| Formula | Symmetry | Case | Functional | Relative volume change [%] |
|---|---|---|---|---|
| Li2 O4 Pb1 Ti1 | I-4m2 | at 4 GPa | DFT-PBE | -3.373 |